Simulation summary

r²SCAN gives orthorhombic Rb3MoH7 (Fmm2, No. 42) a splitting between the top valence band and the next same-spin band of 0.00 eV. r²SCAN+U gives CeMoBO6 (P21/c) a splitting between the top valence band and the next same-spin band of 0.00 eV and an energy separation between the spin-up and spin-down valence-band maxima of 2.55 eV. r²SCAN+U gives Pb8MnFe2F24 (P21/c) a splitting between the top valence band and the next same-spin band of 0.00 eV and an energy separation between the spin-up and spin-down valence-band maxima of 1.65 eV. r²SCAN gives monoclinic Ru(Se2O5)(SeO4) (Cc, No. 9) a splitting between the top valence band and the next same-spin band of 0.51 eV.